Calculated properties

Compound	Space group	Method	Birefringence at 193 nm on HSE06's bands	Refractive index at 193 nm on HSE06's bands
cubic BaTiO3	-	DFT-HSE06	0.000	1.62
ordered Ga0.75Al0.25Se	P63mc	DFT-HSE06	0.154	2.24
BiMgF6	R-3	DFT-HSE06	0.038	1.96
K3GaO3	C2/m	DFT-HSE06	0.115	1.77
CuV2O6	P-1	DFT-HSE06	0.460	2.43
Zr2SnO6	P-31m	DFT-HSE06	0.386	2.65